BaPtO2 (space group Cmcm) by r²SCAN -> total magnetic moment per atom 0.00 Bohr magnetons per atom
LaPd2As2 (space group I4/mmm) by r²SCAN -> crystallographic density Dx 8.51 g/cm3, energy relative to competing phases 24 meV atom⁻¹, crystal binding energy relative to isolated atoms 4.56 eV/atom, density of states at the Fermi level 0.30 per eV per atom
KICl4 (potassium tetrachloroiodate) (space group I4/mcm) by DD-RSH-CAM with spin-orbit coupling -> theoretical band gap Eg 4.67 eV
AgI2Br2 (space group R-3m) by r²SCAN, from the optical spectrum -> Drude plasma frequency 2.19 eV
La4MgO6Te (space group P4/mmm) by r²SCAN -> total magnetic moment per atom 0.00 Bohr magnetons per atom
Na5MgSnSb (space group R3m) by r²SCAN+rVV10 -> crystallographic density Dx 3.18 g/cm3, energy relative to competing phases 29 meV atom⁻¹, crystal binding energy relative to isolated atoms 2.11 eV/atom
ZrNbGe2Sb2 (space group P4mm) by r²SCAN -> phonon-limited resistivity at 300 K along the most conductive direction (r2SCAN) 21.65 uOhm cm, ρ_max/ρ_min over crystal directions in r2SCAN 5.19, ρph(77 K) from Ziman's formula with r2SCAN 4.07 uOhm cm, temperature coefficient of the phonon-limited resistivity at 300 K in r2SCAN 0.37 % per K, Drude scattering time τ at 300 K 16.6 fs, unscreened plasma frequency ωp from the r²SCAN functional 3.15 eV
SbSeI (antimony selenoiodide) (space group P3m1) by r²SCAN -> high-frequency dielectric constant 11.22
In3AlAsP3 (space group Pmm2) by HSE -> total magnetic moment per atom 0.00 Bohr magnetons per atom
CN (space group Pnnm) by r²SCAN -> εs 6.5
Mg3Al2N4 (space group P-3m1) by r²SCAN -> total magnetic moment per atom 0.00 Bohr magnetons per atom
HfSe2S (space group P21/m) by r²SCAN+D4, harmonic -> softest optical mode frequency at the Γ point (r2SCAN, negative for an unstable mode) -10 cm^-1, highest q = 0 phonon frequency from the analytic part of the r2SCAN dynamical matrix 332 cm^-1, softest cell-doubling zone-boundary phonon in r2SCAN (imaginary frequencies given as negative) -10 cm^-1, frequency of the most unstable phonon mode from r2SCAN (negative, or 0 if all modes are stable) -10 cm^-1, maximum phonon wavenumber at the r2SCAN level 343 cm^-1